| compound | case | theory | remark | result |
|---|---|---|---|---|
| clean TiN(100) surface | reaction [C6H6N]* + Si2Cl6 → Cl* + [C6H6N]Si(SiCl3)Cl2 at a full inhibitor layer of aniline (bound by aniline → C6H6N* + ½ H2; 4.5 per nm²), 1.78 nm² periodic slab, gas held at 10 Pa | transition-state theory on optB88-vdW//r2SCAN+rVV10 | not checked against measurements; a higher saddle may lie on the way; its electronic state is in doubt; other bonds change too; with estimated vibrations | log10 of the reverse rate constant in s⁻¹ (400 °C) -9.2 |
| monoclinic HfO2(-111) hydroxylated to 2.3 OH/nm² at terminal sites and 2.3 OH/nm² at bridging sites | reaction Ru(tmm)(CO)3 → Ru(tmm)(CO)2* + CO (Ru(tmm)(CO)3 = tricarbonyl(trimethylenemethane)ruthenium) at a full inhibitor layer of (dimethylamino)trimethylsilane (bound by SiMe3(NMe2) + H* → SiC3H9* + C2H7N; 3.1 per nm²), less one molecule per cell,, 1.31 nm² periodic slab, gas held at 10 Pa | transition-state theory on HSE06-D3(BJ)//r2SCAN+rVV10 | not checked against measurements; the reference layer relaxed to a lower form; with estimated vibrations | log10 of the rate constant of the reaction from the adsorbed state in s⁻¹ (250 °C) -10.6 |
| bare Cu(111) surface | reaction HfCl4 → HfCl3* + Cl* at a full inhibitor layer of octylphosphonic acid (bound by OctPO3H2 → PC8H18O3* + ½ H2; 5.4 per nm²), less one molecule per cell,, surface cell area 1.48 nm² | optB88-vdW//r2SCAN+rVV10 | not checked against measurements; from a constrained structure, not a true saddle; the inhibitors move aside, over an unknown barrier; the reference layer relaxed to a lower form; the top may be a constrained point on the way into the layer | transition-state energy (relative to the separated reactants) 1.23 eV; shift of the transition-state energy by the inhibitor (inhibited less uninhibited surface, each at its best site) 1.94 eV |
| a-SiO2 with a surface OH coverage of 4.1 per nm² | reaction [C8H17O3P]H* + MoCl5 → [C8H17O3P]MoCl4* + HCl at a full inhibitor layer of octylphosphonic acid (bound by OctPO3H2 + OH* → PC8H18O3* + H2O; 4.1 per nm²), 1.45 nm² periodic slab, gas held at 10 Pa | transition-state theory on r2SCAN+rVV10 | not checked against measurements; a higher saddle may lie on the way; no saddle was found; one patch of a glass that a learned potential made; the products lie above the transition state; the slab has a lower form; with estimated vibrations | log10 of the reaction probability per collision (400 °C) -11.3 |
| bare W(110) surface | reaction [C4H9S]* + Hf(MeCp)2Me2 → Me* + [C4H9S]Hf(MeCp)2Me (Hf(MeCp)2Me2 = dimethylbis(methylcyclopentadienyl)hafnium) at a full inhibitor layer of butanethiol (bound by BuSH → C4H9S* + ½ H2; 6.1 per nm²), 1.48 nm² periodic slab, gas held at 10 Pa | transition-state theory on optB88-vdW//r2SCAN+rVV10 | not checked against measurements; a structure isn't fully relaxed; an inhibitor lifts off the surface, over an unknown barrier; from a constrained structure, not a true saddle; with estimated vibrations | Arrhenius activation energy of the reaction from the adsorbed state (250 °C) 4.66 eV; log10 of the rate constant of the reaction from the adsorbed state in s⁻¹ (250 °C) -33.5; log10 of the reaction probability per collision (250 °C) -46.4 |